Computed values

rhombohedral TiZr4N5 [R-3m] | PET-OMat-S (machine-learned potential) | formation energy from the elements: -1.78 eV atom⁻¹
trigonal ZrSi3C2Ge2 [P3m1] | rev-vdW-DF2 | formation energy from the elements: 0.07 eV atom⁻¹
Er4MnSb2 [I4/m] | DFT (PBE) | formation energy from the elements: -0.53 eV atom⁻¹
rhombohedral MgPbSSe [R3m] | DFT (LDA) (remark: doubtful: it includes the strain energy of another functional's geometry) | formation energy from the elements: -0.83 eV atom⁻¹
rhombohedral CuMgO2 [R-3m] | PBE+D3(BJ) (remark: doubtful: it includes the strain energy of another functional's geometry) | formation energy from the elements: -1.52 eV atom⁻¹
trigonal Bi2Y2PCl [P3m1] | r2SCAN+D3(BJ) | formation energy from the elements: -0.87 eV atom⁻¹
rhombohedral ScInO3 [R3c] | WC (remark: doubtful: it includes the strain energy of another functional's geometry) | formation energy from the elements: -2.66 eV atom⁻¹
tetragonal TiZrCaSrO6 [P-42_1m] | DFT (LDA) | formation energy from the elements: -3.57 eV atom⁻¹
KAu5 [P6/mmm] | DFT (PBEsol) | formation energy from the elements: -0.18 eV atom⁻¹
Mg2Cd2S3Se [Cmmm] | DFT (PBE) | formation energy from the elements: -0.90 eV atom⁻¹
cubic RuRe [Pm-3m] | DFT (PBE) | formation energy from the elements: 0.56 eV atom⁻¹
orthorhombic Si2Mo2CN [Cmmm] | rSCAN (remark: doubtful: it includes the strain energy of another functional's geometry) | formation energy from the elements: 0.50 eV atom⁻¹
trigonal B2AlN3 [P3m1] | PET-OMAD-S (machine-learned potential) | formation energy from the elements: -1.08 eV atom⁻¹
Re3S4Se2, nanosheet | DFT (PBE) (remark: doubtful: it includes the strain energy of another functional's geometry) | formation energy from the elements: -0.27 eV atom⁻¹
hexagonal MoLa2N2O2 [P-6m2] | DFT (PBEsol) (remark: doubtful: it includes the strain energy of another functional's geometry) | formation energy from the elements: -1.75 eV atom⁻¹
rock-salt CdTe | DFT (PBE) (remark: doubtful: it includes the strain energy of another functional's geometry) | formation energy from the elements: -0.26 eV atom⁻¹; vs expt.: CdTe (F-43m): formation enthalpy = -92.5 kJ/mol (single crystal, 298 K)